Relaxed structures from a DFT study of H at the coincidence interface of W(001) with TiN(001)

They can include metastable forms and reference structures, such as a clean host or a free molecule. Learned potentials proposed many of the starting structures, and made any amorphous part.

A periodic cell (HN36Ti36W71), relaxed in r2SCAN with the first 26 atoms held:
144
Lattice="6.3378 6.3378 0 -6.3378 6.3378 0 -0.3245 -0.1591 23.2528" pbc="T T T"
N -2.118 2.062 18.87
N -2.119 6.201 18.91
Ti 0.068 2.067 19.05
Ti -2.116 4.141 18.964
Ti 2.026 4.206 18.97
Ti -4.272 6.193 19.004
Ti 0.036 6.19 19.003
Ti 2.041 8.398 19.037
Ti 0.068 10.536 18.996
N -4.201 4.13 19.093
N -0.037 4.132 19.072
Ti 4.22 6.175 19.131
N -6.37 6.317 19.1
N 2.133 6.314 19.102
N -4.193 8.297 19.132
N -0.04 8.288 19.119
Ti -2.117 8.389 19.137
N -2.12 10.441 19.359
W -0.519 0.673 21.23
W -3.765 3.986 21.232
W -0.496 3.985 21.228
W 2.596 7.008 21.234
W -3.68 7.329 21.275
W -0.574 7.338 21.261
W 2.849 3.907 21.353
W -0.785 10.265 21.368
W -0.222 0.974 1.127
W -3.385 4.135 1.117
W -0.236 4.133 1.118
W -3.404 7.286 1.138
W -0.215 7.288 1.134
W 2.938 7.314 1.129
W 2.929 4.138 1.151
W -0.213 10.476 1.153
W 1.351 2.547 2.7
W -1.813 2.553 2.678
W -4.979 5.717 2.704
W -1.813 5.712 2.682
W 1.354 5.719 2.699
W 4.525 5.726 2.719
W -1.813 8.884 2.735
W 1.363 8.887 2.703
W -0.23 0.963 4.283
W -3.398 4.133 4.279
W -0.227 4.133 4.286
W 2.941 4.133 4.29
W -3.401 7.3 4.294
W -0.228 7.303 4.285
W 2.939 7.304 4.292
W -0.229 10.471 4.292
W -1.815 2.546 5.845
W -1.815 5.721 5.845
W 1.358 2.546 5.865
W -4.988 5.717 5.878
W 1.358 5.72 5.864
W 4.519 5.716 5.892
W -1.819 8.888 5.897
W 1.35 8.886 5.877
W -0.229 0.959 7.437
W -3.398 4.133 7.43
W -0.227 4.134 7.435
W 2.937 4.133 7.437
W -0.229 7.306 7.438
W -0.238 10.469 7.44
W -3.406 7.299 7.46
W 2.932 7.305 7.462
W -1.797 2.565 8.986
W -1.799 5.701 8.984
W 1.329 2.54 9.058
W -4.996 5.694 9.069
W 1.328 5.725 9.057
W 4.513 5.726 9.088
W -1.825 8.876 9.091
W 1.342 8.911 9.07
H 0.981 4.132 10.21
W -3.072 4.134 10.544
W 2.85 4.132 10.521
W -0.224 10.47 10.541
W -0.307 1.142 10.551
W -3.448 7.149 10.574
W -0.307 7.12 10.552
W 2.894 7.453 10.574
N -2.179 4.132 12.528
N -0.035 1.974 12.55
Ti -0.02 4.132 12.623
N 2.147 4.131 12.628
N -0.036 6.29 12.554
Ti -2.091 2.061 12.675
Ti -2.092 6.205 12.681
Ti 2.042 6.179 12.704
N -4.184 6.315 12.676
N 2.154 8.289 12.675
Ti -4.296 8.422 12.702
N -0.013 10.469 12.696
Ti -4.303 4.13 12.794
Ti -6.298 6.178 12.795
N 4.243 6.208 12.833
N -2.094 8.393 12.841
Ti 0.042 8.422 12.791
Ti -2.073 10.469 12.797
Ti -0.01 2.012 14.737
Ti -2.133 4.131 14.721
N -0.009 4.133 14.696
Ti -0.012 6.253 14.748
N -2.11 2.032 14.784
N -4.228 4.133 14.82
Ti 2.122 4.132 14.828
N -2.11 6.232 14.789
N 2.101 6.238 14.824
Ti -4.189 6.28 14.793
Ti 4.196 6.285 14.79
Ti -2.143 8.321 14.797
Ti 2.148 8.323 14.785
N -4.238 8.366 14.829
N -6.34 6.253 14.852
N -0.002 8.352 14.853
N -2.119 10.47 14.884
Ti -0.016 10.469 14.863
N 0.008 2.027 16.911
Ti -4.213 4.12 16.905
N -2.115 4.133 16.877
Ti -0.024 4.12 16.862
N 2.106 4.132 16.922
N -0.002 6.242 16.899
N -4.229 6.251 16.916
N 2.1 8.357 16.924
Ti -2.107 1.986 16.963
N 4.223 6.227 16.974
Ti -6.37 6.282 16.964
Ti -2.112 6.293 16.952
Ti 2.134 6.271 16.965
Ti -0.04 8.344 16.98
Ti -4.201 8.358 16.986
N -2.116 8.376 16.985
Ti -2.12 10.461 17.019
N -0.007 10.47 16.952
W -2.132 2.384 22.719
W -2.131 5.563 22.722
W 1.024 5.551 22.747
W 1.018 2.394 22.763
W -5.29 5.55 22.752
W 4.201 5.589 22.839
W 1.053 8.734 22.766
W -2.134 8.703 22.902

A periodic cell (HN36Ti36W71), relaxed in r2SCAN with the first 26 atoms held:
144
Lattice="6.3378 6.3378 0 -6.3378 6.3378 0 -0.3245 -0.1591 23.2528" pbc="T T T"
N -2.118 2.062 18.87
N -2.119 6.201 18.91
Ti 0.068 2.067 19.05
Ti -2.116 4.141 18.964
Ti 2.026 4.206 18.97
Ti -4.272 6.193 19.004
Ti 0.036 6.19 19.003
Ti 2.041 8.398 19.037
Ti 0.068 10.536 18.996
N -4.201 4.13 19.093
N -0.037 4.132 19.072
Ti 4.22 6.175 19.131
N -6.37 6.317 19.1
N 2.133 6.314 19.102
N -4.193 8.297 19.132
N -0.04 8.288 19.119
Ti -2.117 8.389 19.137
N -2.12 10.441 19.359
W -0.519 0.673 21.23
W -3.765 3.986 21.232
W -0.496 3.985 21.228
W 2.596 7.008 21.234
W -3.68 7.329 21.275
W -0.574 7.338 21.261
W 2.849 3.907 21.353
W -0.785 10.265 21.368
W -0.22 0.973 1.127
W -3.384 4.133 1.117
W -0.235 4.132 1.117
W -3.403 7.285 1.138
W -0.214 7.286 1.134
W 2.94 7.313 1.129
W 2.93 4.137 1.15
W -0.212 10.475 1.153
W 1.353 2.545 2.7
W -1.81 2.551 2.679
W -4.977 5.715 2.702
W -1.811 5.71 2.683
W 1.357 5.717 2.698
W 4.527 5.724 2.719
W -1.811 8.882 2.734
W 1.365 8.885 2.703
W -0.227 0.961 4.282
W -3.396 4.13 4.278
W -0.224 4.131 4.286
W 2.944 4.131 4.29
W -3.398 7.297 4.293
W -0.225 7.301 4.284
W 2.942 7.302 4.291
W -0.226 10.468 4.293
W -1.81 2.543 5.848
W -1.81 5.717 5.847
W 1.362 2.543 5.865
W -4.986 5.713 5.876
W 1.363 5.716 5.863
W 4.523 5.713 5.89
W -1.815 8.884 5.894
W 1.353 8.882 5.878
W -0.225 0.96 7.434
W -3.392 4.13 7.428
W -0.214 4.131 7.445
W 2.94 4.13 7.442
W -0.223 7.296 7.434
W -0.234 10.464 7.441
W -3.405 7.291 7.457
W 2.937 7.302 7.459
W -1.785 2.565 8.992
W -1.788 5.691 8.995
W 1.336 2.56 9.062
W -4.995 5.694 9.059
W 1.338 5.706 9.06
W 4.517 5.734 9.073
W -1.828 8.851 9.059
W 1.351 8.901 9.066
W -0.283 1.152 10.549
W -3.089 4.128 10.541
W 2.816 4.119 10.542
W -3.465 7.143 10.557
W -0.277 7.106 10.551
W 2.903 7.429 10.564
W -0.202 10.437 10.553
H -1.874 9.644 10.963
N -2.187 4.135 12.516
Ti -0.024 4.135 12.534
N -0.041 1.973 12.553
N 2.146 4.132 12.614
N -0.044 6.3 12.559
Ti -2.099 2.062 12.672
Ti -2.103 6.211 12.673
Ti 2.032 6.181 12.691
N -4.19 6.315 12.683
N 2.149 8.294 12.677
Ti -4.301 8.418 12.69
N -0.008 10.475 12.714
Ti -4.308 4.142 12.807
Ti -6.299 6.181 12.801
N 4.237 6.209 12.828
Ti 0.038 8.425 12.803
Ti -2.064 10.484 12.841
N -2.091 8.402 12.87
Ti -0.011 2.021 14.73
Ti -2.126 4.133 14.713
N -0.011 4.135 14.678
Ti -0.014 6.248 14.744
N -2.111 2.036 14.781
N -4.225 4.136 14.826
Ti 2.105 4.134 14.804
N -2.112 6.233 14.787
N 2.097 6.239 14.822
Ti -4.191 6.286 14.799
Ti 4.191 6.294 14.795
Ti -2.146 8.32 14.808
Ti 2.147 8.323 14.786
N -4.241 8.37 14.828
N -6.343 6.258 14.853
N -0.004 8.353 14.86
N -2.123 10.475 14.896
Ti -0.013 10.471 14.869
N 0.006 2.03 16.908
Ti -4.211 4.12 16.906
N -2.112 4.135 16.874
Ti -0.022 4.12 16.879
N 2.103 4.134 16.916
N -0.004 6.242 16.896
N -4.23 6.252 16.918
N 2.098 8.358 16.925
Ti -2.107 1.989 16.962
N 4.222 6.229 16.973
Ti -6.371 6.285 16.962
Ti -2.112 6.292 16.953
Ti 2.131 6.27 16.966
Ti -0.04 8.344 16.981
Ti -4.204 8.362 16.991
N -2.118 8.377 16.989
Ti -2.125 10.464 17.018
N -0.007 10.472 16.955
W -2.132 2.383 22.72
W -2.13 5.563 22.723
W 1.025 5.55 22.747
W 1.018 2.393 22.763
W -5.289 5.55 22.752
W 4.202 5.589 22.839
W 1.054 8.733 22.765
W -2.133 8.702 22.902

A periodic cell (HN36Ti36W71), relaxed in r2SCAN with the first 26 atoms held:
144
Lattice="6.3378 6.3378 0 -6.3378 6.3378 0 -0.3245 -0.1591 23.2528" pbc="T T T"
N -2.118 2.062 18.87
N -2.119 6.201 18.91
Ti 0.068 2.067 19.05
Ti -2.116 4.141 18.964
Ti 2.026 4.206 18.97
Ti -4.272 6.193 19.004
Ti 0.036 6.19 19.003
Ti 2.041 8.398 19.037
Ti 0.068 10.536 18.996
N -4.201 4.13 19.093
N -0.037 4.132 19.072
Ti 4.22 6.175 19.131
N -6.37 6.317 19.1
N 2.133 6.314 19.102
N -4.193 8.297 19.132
N -0.04 8.288 19.119
Ti -2.117 8.389 19.137
N -2.12 10.441 19.359
W -0.519 0.673 21.23
W -3.765 3.986 21.232
W -0.496 3.985 21.228
W 2.596 7.008 21.234
W -3.68 7.329 21.275
W -0.574 7.338 21.261
W 2.849 3.907 21.353
W -0.785 10.265 21.368
W -0.221 0.977 1.126
W -3.384 4.137 1.117
W -0.235 4.136 1.117
W -3.403 7.288 1.138
W -0.214 7.29 1.134
W 2.939 7.316 1.129
W 2.93 4.14 1.15
W -0.212 10.479 1.153
W 1.352 2.55 2.699
W -1.811 2.556 2.679
W -4.977 5.721 2.704
W -1.811 5.715 2.682
W 1.356 5.722 2.699
W 4.527 5.729 2.718
W -1.811 8.887 2.735
W 1.365 8.89 2.701
W -0.227 0.968 4.281
W -3.396 4.137 4.278
W -0.225 4.137 4.285
W 2.943 4.137 4.29
W -3.398 7.304 4.293
W -0.226 7.307 4.284
W 2.941 7.309 4.291
W -0.227 10.476 4.292
W -1.811 2.551 5.848
W -1.811 5.725 5.847
W 1.363 2.552 5.863
W -4.985 5.723 5.878
W 1.362 5.726 5.864
W 4.522 5.722 5.889
W -1.815 8.894 5.895
W 1.352 8.893 5.875
W -0.224 0.971 7.434
W -3.393 4.139 7.428
W -0.215 4.138 7.444
W 2.94 4.138 7.442
W -0.225 7.307 7.434
W -0.235 10.475 7.44
W -3.401 7.304 7.458
W 2.932 7.315 7.457
W -1.786 2.578 8.997
W -1.788 5.704 8.989
W 1.337 2.561 9.061
W -4.988 5.706 9.065
W 1.335 5.708 9.06
W 4.51 5.754 9.056
W -1.822 8.87 9.076
W 1.342 8.913 9.06
W -0.277 1.159 10.55
W -3.09 4.141 10.541
W 2.817 4.149 10.542
W -0.283 7.111 10.55
W -3.439 7.174 10.563
W 2.875 7.462 10.558
W -0.203 10.505 10.553
H 4.464 4.961 10.962
N -2.187 4.13 12.516
Ti -0.025 4.129 12.534
N -0.044 1.965 12.556
N 2.146 4.131 12.614
N -0.042 6.291 12.556
Ti -2.103 2.055 12.668
Ti -2.101 6.204 12.678
Ti 2.037 6.184 12.692
N -4.189 6.311 12.677
N 2.147 8.289 12.682
Ti -4.307 8.421 12.689
N -0.009 10.464 12.714
Ti -4.309 4.12 12.807
Ti -6.302 6.176 12.808
N -2.1 8.392 12.837
Ti 0.04 8.419 12.797
Ti -2.065 10.454 12.84
N 4.246 6.2 12.864
Ti -0.012 2.017 14.733
Ti -2.127 4.13 14.713
N -0.011 4.13 14.678
Ti -0.013 6.243 14.742
N -2.112 2.032 14.782
N -4.225 4.13 14.826
Ti 2.105 4.131 14.804
N -2.112 6.228 14.785
N 2.097 6.235 14.823
Ti -4.191 6.281 14.794
Ti 4.191 6.287 14.801
Ti -2.148 8.312 14.802
Ti 2.146 8.318 14.791
N -4.242 8.366 14.826
N -6.342 6.253 14.859
N -0.005 8.348 14.854
N -2.123 10.466 14.896
Ti -0.013 10.467 14.869
N 0.006 2.028 16.909
Ti -4.212 4.119 16.906
N -2.113 4.132 16.874
Ti -0.022 4.119 16.88
N 2.102 4.131 16.916
N -4.23 6.25 16.917
N -0.004 6.24 16.896
N 2.098 8.355 16.926
Ti -2.107 1.987 16.964
N 4.221 6.226 16.978
Ti -6.37 6.282 16.965
Ti -2.113 6.29 16.951
Ti 2.13 6.267 16.97
Ti -0.042 8.341 16.978
Ti -4.203 8.359 16.988
N -2.118 8.374 16.985
Ti -2.125 10.458 17.017
N -0.008 10.468 16.955
W -2.132 2.385 22.72
W -2.13 5.565 22.723
W 1.025 5.553 22.748
W 1.018 2.395 22.763
W -5.289 5.552 22.753
W 4.201 5.591 22.838
W 1.053 8.735 22.765
W -2.133 8.704 22.902

A periodic cell (HN36Ti36W71), relaxed in r2SCAN with the first 26 atoms held:
144
Lattice="6.3378 6.3378 0 -6.3378 6.3378 0 -0.3245 -0.1591 23.2528" pbc="T T T"
N -2.118 2.062 18.87
N -2.119 6.201 18.91
Ti 0.068 2.067 19.05
Ti -2.116 4.141 18.964
Ti 2.026 4.206 18.97
Ti -4.272 6.193 19.004
Ti 0.036 6.19 19.003
Ti 2.041 8.398 19.037
Ti 0.068 10.536 18.996
N -4.201 4.13 19.093
N -0.037 4.132 19.072
Ti 4.22 6.175 19.131
N -6.37 6.317 19.1
N 2.133 6.314 19.102
N -4.193 8.297 19.132
N -0.04 8.288 19.119
Ti -2.117 8.389 19.137
N -2.12 10.441 19.359
W -0.519 0.673 21.23
W -3.765 3.986 21.232
W -0.496 3.985 21.228
W 2.596 7.008 21.234
W -3.68 7.329 21.275
W -0.574 7.338 21.261
W 2.849 3.907 21.353
W -0.785 10.265 21.368
W -0.213 0.967 1.127
W -3.376 4.128 1.116
W -0.227 4.126 1.117
W -3.395 7.279 1.138
W -0.207 7.28 1.133
W 2.947 7.307 1.129
W 2.938 4.131 1.151
W -0.204 10.469 1.152
W -1.799 2.543 2.678
W 1.364 2.537 2.7
W -4.965 5.707 2.702
W -1.8 5.702 2.683
W 1.368 5.709 2.697
W 4.538 5.716 2.719
W -1.799 8.873 2.733
W 1.376 8.877 2.702
W -0.213 0.95 4.281
W -3.381 4.12 4.278
W -0.21 4.121 4.285
W 2.958 4.119 4.288
W -3.383 7.286 4.293
W -0.211 7.29 4.285
W 2.956 7.292 4.29
W -0.213 10.458 4.292
W -1.793 2.531 5.847
W 1.379 2.529 5.862
W -4.969 5.7 5.876
W -1.793 5.704 5.851
W 1.378 5.706 5.86
W 4.54 5.7 5.89
W -1.797 8.87 5.894
W 1.371 8.87 5.876
W -0.206 0.944 7.435
W -3.371 4.118 7.426
W -0.192 4.114 7.443
W 2.96 4.113 7.438
W -0.202 7.283 7.438
W -0.218 10.452 7.44
W -3.387 7.276 7.457
W 2.96 7.287 7.457
W -1.764 2.55 8.989
W -1.757 5.673 9.005
W 1.361 2.537 9.057
W -4.974 5.675 9.06
W 1.374 5.677 9.052
W 4.534 5.713 9.086
W -1.815 8.845 9.06
W 1.382 8.893 9.051
W -0.26 1.144 10.55
W -3.07 4.108 10.54
W 2.842 4.11 10.541
W -0.231 7.082 10.548
W -3.457 7.133 10.554
W 2.915 7.418 10.562
W -0.235 10.453 10.553
H -1.051 8.758 10.91
N -2.19 4.14 12.517
Ti -0.03 4.142 12.529
N -0.044 1.976 12.551
N 2.141 4.14 12.597
N -0.048 6.308 12.572
Ti -2.102 2.065 12.674
Ti -2.11 6.219 12.677
Ti 2.025 6.192 12.692
N -4.195 6.318 12.685
N 2.136 8.302 12.676
Ti -4.303 8.424 12.679
N -0.023 10.486 12.714
Ti -4.316 4.147 12.799
Ti -6.308 6.185 12.808
N 4.228 6.226 12.825
Ti -0.008 8.437 12.816
Ti -2.078 10.503 12.833
N -2.106 8.416 12.885
Ti -0.014 2.028 14.729
Ti -2.133 4.136 14.712
N -0.016 4.142 14.677
Ti -0.019 6.254 14.744
N -2.116 2.04 14.78
N -4.231 4.14 14.823
Ti 2.099 4.138 14.801
N -2.118 6.24 14.788
N 2.09 6.245 14.821
Ti -4.196 6.291 14.799
Ti 4.182 6.3 14.796
Ti -2.166 8.336 14.819
Ti 2.14 8.33 14.784
N -4.251 8.376 14.826
N -6.349 6.264 14.854
N -0.012 8.357 14.865
N -2.13 10.483 14.893
Ti -0.018 10.474 14.87
N 0.003 2.032 16.908
Ti -4.214 4.123 16.906
N -2.115 4.138 16.874
Ti -0.024 4.122 16.881
N 2.1 4.137 16.916
N -0.007 6.245 16.896
N -4.233 6.255 16.918
N 2.095 8.361 16.926
Ti -2.11 1.993 16.961
N 4.218 6.233 16.973
Ti -6.374 6.288 16.961
Ti -2.115 6.294 16.954
Ti 2.127 6.273 16.966
Ti -0.044 8.347 16.98
Ti -4.208 8.364 16.994
N -2.121 8.379 16.991
Ti -2.128 10.468 17.023
N -0.011 10.476 16.956
W -2.128 2.38 22.72
W 1.029 5.547 22.747
W -2.126 5.56 22.723
W 1.022 2.39 22.763
W -5.286 5.548 22.751
W 4.205 5.586 22.839
W 1.058 8.73 22.765
W -2.129 8.7 22.901

A periodic cell (HN36Ti36W71), relaxed in r2SCAN with the first 26 atoms held:
144
Lattice="6.3378 6.3378 0 -6.3378 6.3378 0 -0.3245 -0.1591 23.2528" pbc="T T T"
N -2.118 2.062 18.87
N -2.119 6.201 18.91
Ti 0.068 2.067 19.05
Ti -2.116 4.141 18.964
Ti 2.026 4.206 18.97
Ti -4.272 6.193 19.004
Ti 0.036 6.19 19.003
Ti 2.041 8.398 19.037
Ti 0.068 10.536 18.996
N -4.201 4.13 19.093
N -0.037 4.132 19.072
Ti 4.22 6.175 19.131
N -6.37 6.317 19.1
N 2.133 6.314 19.102
N -4.193 8.297 19.132
N -0.04 8.288 19.119
Ti -2.117 8.389 19.137
N -2.12 10.441 19.359
W -0.519 0.673 21.23
W -3.765 3.986 21.232
W -0.496 3.985 21.228
W 2.596 7.008 21.234
W -3.68 7.329 21.275
W -0.574 7.338 21.261
W 2.849 3.907 21.353
W -0.785 10.265 21.368
W -0.214 0.981 1.126
W -3.378 4.141 1.117
W -0.229 4.14 1.117
W -3.396 7.293 1.138
W -0.208 7.295 1.133
W 2.946 7.321 1.128
W 2.936 4.145 1.15
W -0.206 10.483 1.152
W -1.801 2.562 2.679
W 1.362 2.557 2.698
W -4.968 5.727 2.703
W -1.802 5.722 2.682
W 1.366 5.729 2.698
W 4.536 5.736 2.718
W -1.802 8.894 2.735
W 1.374 8.897 2.701
W -0.215 0.977 4.282
W -3.384 4.146 4.278
W -0.213 4.146 4.285
W 2.956 4.146 4.288
W -3.386 7.312 4.292
W -0.214 7.317 4.284
W 2.953 7.317 4.29
W -0.215 10.485 4.292
W -1.796 5.736 5.846
W -1.797 2.562 5.851
W 1.375 2.561 5.861
W -4.971 5.733 5.877
W 1.376 5.737 5.861
W 4.538 5.734 5.889
W -1.801 8.905 5.895
W 1.367 8.903 5.875
W -0.206 0.982 7.438
W -3.374 4.149 7.426
W -0.196 4.153 7.443
W 2.957 4.153 7.438
W -0.209 7.321 7.435
W -0.221 10.485 7.44
W -3.382 7.318 7.456
W 2.948 7.328 7.458
W -1.758 2.594 9.005
W -4.96 5.711 9.05
W -1.77 5.716 8.987
W 1.371 2.588 9.054
W 1.357 5.729 9.056
W 4.52 5.757 9.059
W -1.809 8.889 9.088
W 1.361 8.929 9.06
W -0.234 1.182 10.547
W -3.072 4.157 10.54
W 2.84 4.157 10.542
W -0.265 7.119 10.551
W -3.432 7.18 10.561
W 2.879 7.47 10.556
W -0.239 10.485 10.554
H 5.296 5.843 10.912
N -2.19 4.125 12.517
Ti -0.03 4.123 12.532
N -0.048 1.956 12.569
N 2.14 4.122 12.597
N -0.045 6.288 12.555
Ti -2.11 2.047 12.673
Ti -2.104 6.201 12.68
Ti 2.035 6.177 12.681
N -4.201 6.304 12.676
N 2.142 8.286 12.684
Ti -4.314 8.41 12.69
N -0.023 10.453 12.713
Ti -4.316 4.119 12.8
Ti -6.347 6.163 12.818
N -2.108 8.376 12.836
Ti 0.033 8.416 12.803
Ti -2.078 10.434 12.833
N 4.231 6.185 12.878
Ti -0.017 2.011 14.733
Ti -2.133 4.128 14.713
N -0.017 4.124 14.678
Ti -0.016 6.237 14.741
N -2.119 2.025 14.783
N -4.231 4.126 14.823
Ti 2.099 4.127 14.802
N -2.117 6.225 14.785
N 2.087 6.229 14.822
Ti -4.197 6.274 14.792
Ti 4.171 6.271 14.812
Ti -2.156 8.306 14.803
Ti 2.141 8.314 14.79
N -4.249 8.36 14.826
N -6.35 6.249 14.863
N -0.011 8.343 14.856
N -2.129 10.458 14.894
Ti -0.018 10.465 14.87
N 0.003 2.025 16.908
Ti -4.215 4.117 16.906
N -2.115 4.13 16.874
Ti -0.024 4.118 16.881
N 2.099 4.128 16.916
N -4.234 6.247 16.917
N -0.007 6.238 16.896
Ti -2.116 6.286 16.95
N 2.095 8.353 16.927
Ti -2.11 1.986 16.965
N 4.218 6.224 16.979
Ti -6.373 6.279 16.965
Ti 2.125 6.264 16.972
Ti -0.044 8.338 16.977
Ti -4.207 8.356 16.988
N -2.121 8.371 16.985
Ti -2.129 10.454 17.023
N -0.011 10.465 16.956
W -2.129 2.387 22.72
W -2.127 5.567 22.723
W 1.028 5.554 22.748
W 1.021 2.397 22.762
W -5.286 5.554 22.752
W 4.205 5.593 22.838
W 1.056 8.737 22.764
W -2.13 8.706 22.902

A periodic cell (HN36Ti36W70), relaxed in r2SCAN with the first 26 atoms held:
143
Lattice="6.3378 6.3378 0 -6.3378 6.3378 0 -0.3245 -0.1591 23.2528" pbc="T T T"
N -2.118 2.062 18.87
N -2.119 6.201 18.91
Ti 0.068 2.067 19.05
Ti -2.116 4.141 18.964
Ti 2.026 4.206 18.97
Ti -4.272 6.193 19.004
Ti 0.036 6.19 19.003
Ti 2.041 8.398 19.037
Ti 0.068 10.536 18.996
N -4.201 4.13 19.093
N -0.037 4.132 19.072
Ti 4.22 6.175 19.131
N -6.37 6.317 19.1
N 2.133 6.314 19.102
N -4.193 8.297 19.132
N -0.04 8.288 19.119
Ti -2.117 8.389 19.137
N -2.12 10.441 19.359
W -0.519 0.673 21.23
W -3.765 3.986 21.232
W -0.496 3.985 21.228
W 2.596 7.008 21.234
W -3.68 7.329 21.275
W -0.574 7.338 21.261
W 2.849 3.907 21.353
W -0.785 10.265 21.368
W -0.204 0.957 1.133
W -3.369 4.118 1.124
W -0.219 4.117 1.128
W -3.386 7.27 1.146
W -0.199 7.272 1.14
W 2.955 7.298 1.139
W 2.947 4.121 1.159
W -0.195 10.459 1.164
W -1.788 2.529 2.694
W 1.375 2.524 2.711
W -4.953 5.694 2.716
W -1.788 5.69 2.696
W 1.379 5.695 2.713
W 4.552 5.701 2.731
W -1.787 8.859 2.748
W 1.387 8.864 2.715
W -0.195 0.933 4.291
W -3.365 4.103 4.291
W -0.195 4.104 4.304
W 2.974 4.101 4.301
W -3.366 7.268 4.306
W -0.194 7.272 4.297
W 2.972 7.273 4.316
W -0.195 10.44 4.313
W -1.775 2.51 5.869
W 1.396 2.51 5.875
W -4.949 5.675 5.895
W -1.773 5.681 5.87
W 1.397 5.682 5.884
W 4.557 5.682 5.9
W 1.398 8.842 5.896
W -1.771 8.851 5.911
W -0.193 0.917 7.447
W -3.356 4.078 7.447
W -0.179 4.092 7.468
W 2.991 4.097 7.452
W -3.358 7.251 7.466
W -0.17 7.259 7.452
W 2.988 7.254 7.504
W -0.189 10.424 7.483
W 1.381 2.515 9.022
W -1.751 5.646 9.015
W -1.764 2.49 9.052
W -4.947 5.653 9.076
W 1.428 5.65 9.098
W 4.569 5.684 9.109
W -1.778 8.813 9.091
W 1.429 8.844 9.107
H 1.64 7.177 10.361
W -0.161 1.15 10.534
W 2.865 3.994 10.543
W -3.084 4.09 10.533
W -0.236 7.082 10.54
W -0.187 10.425 10.545
W -3.417 7.144 10.563
N -0.062 1.978 12.527
N -2.209 4.127 12.515
Ti -0.033 4.141 12.544
Ti -2.195 2 12.638
N 2.134 4.155 12.568
N -0.035 6.319 12.562
Ti -2.097 6.216 12.672
N -4.197 6.329 12.658
Ti 2.095 6.29 12.654
Ti -4.306 8.424 12.696
N -0.039 10.489 12.704
Ti -4.328 4.129 12.807
Ti -6.367 6.199 12.805
N 4.179 6.273 12.788
N -2.118 8.406 12.83
Ti -0.006 8.441 12.826
N 2.078 8.362 12.792
Ti -2.091 10.526 12.806
N -2.122 2.05 14.739
Ti -0.028 2.031 14.712
Ti -2.137 4.143 14.708
N -0.024 4.144 14.665
Ti -0.024 6.251 14.738
N -4.244 4.151 14.828
Ti 2.091 4.152 14.761
N -2.126 6.249 14.783
N 2.076 6.249 14.773
N -6.361 6.27 14.842
Ti -4.207 6.295 14.782
Ti 4.178 6.288 14.821
Ti -2.175 8.343 14.793
N -4.26 8.382 14.817
Ti 2.12 8.353 14.831
N -0.027 8.368 14.862
N -2.142 10.489 14.873
Ti -0.036 10.491 14.863
N -0.002 2.036 16.903
Ti -4.22 4.132 16.91
N -2.119 4.14 16.87
Ti -0.025 4.124 16.864
N 2.095 4.141 16.904
N -0.011 6.247 16.892
Ti -6.378 6.293 16.949
N -4.237 6.261 16.913
Ti -2.122 6.298 16.949
N 2.088 8.365 16.945
Ti -2.116 1.995 16.957
N 4.213 6.238 16.973
Ti 2.125 6.277 16.951
Ti -0.054 8.35 16.975
Ti -4.211 8.366 16.983
N -2.127 8.383 16.984
Ti -2.135 10.469 17.017
N -0.019 10.48 16.953
W -2.123 2.375 22.727
W -2.121 5.555 22.73
W 1.026 2.385 22.77
W -5.282 5.543 22.757
W 1.035 5.542 22.753
W 4.21 5.581 22.846
W 1.063 8.724 22.77
W -2.125 8.696 22.908
